DFT results

According to hybrid DFT (HSE06), MnPt6Zn5(010) in Cmmm, #65 (film thickness 6.0 Å) (remark: not the ground state; doubtful) has a density of states within about 0.2 eV of the Fermi level of 0.184 states/eV per atom.
According to DFT (r2SCAN), Pd6Au2Ag(100) in C2/m, #12 (film thickness 8.4 Å) has a density of states within about 0.2 eV of the Fermi level of 1.300 states/eV per atom.